Simulation summary

Within r²SCAN, Cu<sub>2</sub>BeSnTe<sub>4</sub> (I-4) is found to have an electronic dielectric permittivity ε<sub>el</sub> (r2SCAN meta-GGA) of 13.18.